Computed values

1. Ca2MnO3 (space group P-3m1): r2SCAN+U (remark: without LO-TO splitting) highest optical phonon frequency at Γ 524 cm^-1
2. Suzuki-type CoLi₆Cl₈: r2SCAN+U and HSE06 largest ωLO among the polar modes 375 cm^-1